Calculated properties

| Formula | System | Method | Remark | Adsorbed-product state energy with respect to the isolated reactants [eV] |
|---|---|---|---|---|
| clean TiN(100) | reaction [C2H5S2]* + Ru(EtCp)2 → EtCp* + [C2H5S2]Ru(EtCp)* (Ru(EtCp)2 = bis(ethylcyclopentadienyl)ruthenium) at a full inhibitor layer of 1,2-ethanedithiol (bound by ethanedithiol → C2H5S2* + ½ H2; 3.4 per nm²), less one molecule per cell,, slab cell with a surface area of 1.78 nm² | r²SCAN+rVV10 | not checked against measurements; other bonds change too; the reference layer relaxed to a lower form | 0.13 |
| bare amorphous HfO2 | reaction Mo(CO)6 → MoC6O6* (in which its C bonds to the surface's O), 1.19 nm² cell | optB88-vdW//r²SCAN+rVV10 | not checked against measurements; one patch of a glass that a learned potential made | -1.08 |